Relaxed structures from a DFT study of the gas-phase abstraction CrO2Cl2 + SiH3 → CrO2Cl + SiH3Cl

They can include metastable forms and fragments. Learned potentials proposed many of the starting structures.

The products' complex (2 Cl, 1 Cr, 3 H, 2 O and 1 Si atoms, doublet), relaxed in ωB97X-D3(BJ):
9
pbc="F F F"
Cr 0.14 1.791 -0.05
Cl -1.25 0.085 0.8
Cl 2.012 0.692 0.209
O -0.015 3.012 0.898
O -0.249 1.969 -1.544
Si -0.258 -1.639 0.023
H 0.796 -2.001 0.98
H -1.362 -2.622 0.018
H 0.187 -1.288 -1.333
